DFT results

Within GGA-PBE, trigonal LaGdO2S in P3m1, #156 is found to have a net magnetization of 1.40 μ_B/atom.
Within r²SCAN, Mn5Se8 in C2/m is found to have a net magnetization of 0.20 μ_B/atom.
Within GGA-PBE, cubic RbKRhF6 in F-43m, #216 (uniaxial strain ∥ [001]: +1.5%, transverse dimensions constant) is found to have a net magnetization of 0.11 μ_B/atom.
Within GGA-PBE, hexagonal Eu3PBi in P-6m2, #187 is found to have a net magnetization of 4.20 μ_B/atom.